Calculated properties

According to r²SCAN, the antiphase boundary on (110) in silicon carbide [F-43m] (after sliding sideways from the ideal structure, under 2% compressive biaxial strain in the plane) has a normal displacement across the fault (positive for expansion) of 0.10 Å. At the ωB97X-D3(BJ) level, gaseous CHF=CF (name: 1,2-difluorovinyl radical) shows a Hirshfeld ρ_spin(C not bonded to H) of 0.79 and a Hirshfeld spin population on the CH group of 0.04.